DFT results

C10H6F6N2O2 (#2), at 4 GPa by r2SCAN+D4 -> hole eff. mass (directional harmonic avg.) 2.696 mₑ
SnHg2Zn2S5 (C2221) by DFT (LDA) (remark: doubtful: the gap is so narrow that the bands may be inverted) -> hole eff. mass (directional harmonic avg.) 0.915 mₑ
RbKCu2C4 (#115), at 2 GPa by hybrid DFT (HSE06) (remark: doubtful) -> hole eff. mass (directional harmonic avg.) 1.225 mₑ
AlP (#216), on the lattice of AlAs by DFT (r2SCAN) -> hole eff. mass (directional harmonic avg.) 0.335 mₑ
RhBiSe (P213), at 3 GPa by optB88-vdW (remark: doubtful: the gap is so narrow that the bands may be inverted) -> hole eff. mass (directional harmonic avg.) 0.322 mₑ
Sr2Ca2MgCdP4 (Cm), +1% uniaxial strain along [100] by DFT-PBEsol -> hole eff. mass (directional harmonic avg.) 0.371 mₑ, total energy per atom referenced to zero strain 0.482 meV atom⁻¹, uniaxial stress (tension positive) 0.675 GPa
ZrTiO4 (#13), -3% biaxial strain in the (010) plane by DFT-PBEsol -> hole eff. mass (directional harmonic avg.) 1.667 mₑ, total energy per atom referenced to zero strain 26.41 meV atom⁻¹, mean in-plane stress σ∥ (positive = tensile) -13.92 GPa
CdAuF5 (#2), -0.75% biaxial strain in the (001) plane by DFT-PBEsol -> hole eff. mass (directional harmonic avg.) 1.949 mₑ, total energy per atom referenced to zero strain 0.378 meV atom⁻¹, mean in-plane stress σ∥ (positive = tensile) -0.489 GPa
AgBiSiSe4 (#5), C2 order by vdW-DF2 -> hole eff. mass (directional harmonic avg.) 0.785 mₑ
InAsF6 (#148) by AM05 -> hole eff. mass (directional harmonic avg.) 3.280 mₑ
Ag5Te2Cl (#12) by DFT-PBEsol (remark: doubtful: it relaxed to a cell whose proportions differ from the given one's by over 8%) -> hole eff. mass (directional harmonic avg.) 0.452 mₑ
C4H4Cl2HgN2O (P21/c), at 1.5 GPa by r2SCAN+D3(BJ) (remark: doubtful) -> hole eff. mass (directional harmonic avg.) 8.092 mₑ
MgCdHg2Se4 (P3m1), P3m1 order with 30% unlike pairs by DFT (r2SCAN) (remark: doubtful: the gap is so narrow that the bands may be inverted) -> hole eff. mass (directional harmonic avg.) 0.143 mₑ
1T-HfSe2 (P-3m1), +4.5% uniaxial strain along [1-100], other dimensions held by rev-vdW-DF2 -> hole eff. mass (directional harmonic avg.) 0.322 mₑ, uniaxial stress (tension positive) 4.797 GPa
Ca2Hf7O16 (#148) by DFT-PBEsol -> hole eff. mass (directional harmonic avg.) 3.277 mₑ
C14H16N2Se6 (#2), at 4 GPa by r2SCAN+D3(BJ) (remark: doubtful) -> hole eff. mass (directional harmonic avg.) 1.943 mₑ
Na4KI5 (R-3m) by DFT (r2SCAN) -> hole eff. mass (directional harmonic avg.) 0.972 mₑ
SnBr2 (#62), -1.5% uniaxial strain along [001] by MS1 (remark: doubtful) -> hole eff. mass (directional harmonic avg.) 0.814 mₑ
Cs2NaLi2Br5 (#1), P1 order by DFT-PBEsol -> hole eff. mass (directional harmonic avg.) 1.347 mₑ, E − E(C2/m ordering) 20.42 meV atom⁻¹
Cs3SO4H (P-43m) by DFT (r2SCAN) -> hole eff. mass (directional harmonic avg.) 0.579 mₑ
CdMg7S6Se2 (#156), +2% biaxial strain in the (0001) plane by DFT-PBEsol -> hole eff. mass (directional harmonic avg.) 0.668 mₑ, total energy per atom referenced to zero strain 5.363 meV atom⁻¹, mean in-plane stress σ∥ (positive = tensile) 1.841 GPa
Ga2BPAs2 (#44), +2% biaxial strain in the (001) plane by DFT (r2SCAN) -> hole eff. mass (directional harmonic avg.) 0.182 mₑ, total energy per atom referenced to zero strain 7.724 meV atom⁻¹, mean in-plane stress σ∥ (positive = tensile) 3.250 GPa
In2Ga4SeS5 (#8) by rev-vdW-DF2 -> hole eff. mass (directional harmonic avg.) 0.289 mₑ
InAl5P5Sb (#8) by DFT (r2SCAN) (remark: doubtful) -> hole eff. mass (directional harmonic avg.) 0.310 mₑ
BaSrTi2Sn4O12 (#107), +2% biaxial strain in the (001) plane, other dimensions held by DFT-PBEsol -> hole eff. mass (directional harmonic avg.) 0.986 mₑ, total energy per atom referenced to zero strain 10.43 meV atom⁻¹, mean in-plane stress σ∥ (positive = tensile) 6.494 GPa
Li2Al2Se3Te (Pm) by r2SCAN+D3(BJ) -> hole eff. mass (directional harmonic avg.) 0.480 mₑ
GeH2Br2 (#12), on the lattice of GeH2Cl2 by DFT (LDA) (remark: doubtful: it relaxed to a cell whose proportions differ from the given one's by over 8%) -> hole eff. mass (directional harmonic avg.) 0.995 mₑ
AlPSiS (P3m1) by LDA+SOC -> hole eff. mass (directional harmonic avg.) 0.571 mₑ
PtNi3O6 (#146) by DFT (r2SCAN) (remark: not the ground state) -> hole eff. mass (directional harmonic avg.) 0.912 mₑ, largest on-site spin moment 1.572 μ_B
Zn2Sc3AlO8 (#166) by DFT (r2SCAN) -> hole eff. mass (directional harmonic avg.) 1.018 mₑ
Pb3Mg2Se5 (#166), on the lattice of Pb3Cd2Se5 by DFT (r2SCAN) -> hole eff. mass (directional harmonic avg.) 0.208 mₑ
cubic SrTiO3, +3% shear strain between [001] and [110] by DFT (LDA) -> hole eff. mass (directional harmonic avg.) 1.128 mₑ, total energy per atom referenced to zero strain 3.833 meV atom⁻¹, shear stress 3.559 GPa